Crystal & System & Functional & Remark & Packing density with the lowest energy per molecule (out of 2.28, 2.66 and 3.19) [molecules/nm²] \\
\hline
bare (110) surface of RuAl & ordered monolayer of the alcohol C10H5F17O (R-OH → RO* + ½ H2, R = 1H,1H,2H,2H-perfluorodecyl) & rev-vdW-DF2 & this kind of calculation missed its lab check; r2SCAN+rVV10's magnetism here may be an artefact & 3.19 \\